DFT results

crystal & case & method & remark & ⁷¹Ga C_Q [MHz] & EFG tensor asymmetry \\
\hline
InGaZnO$_{4}$ quenched into the amorphous state at 270 K ps⁻¹ & Ga atom (bonded to 4 O; 3.66 Å from the defect) at interstitial H (charge +1; as a hydroxyl; nearest metals Zn at 2.6 Å, In at 2.6 Å, In at 2.7 Å, Ga at 3.4 Å and Ga at 3.4 Å) & r2SCAN & such values missed their lab check; a learned potential made the glass & 18.4 & 0.37 \\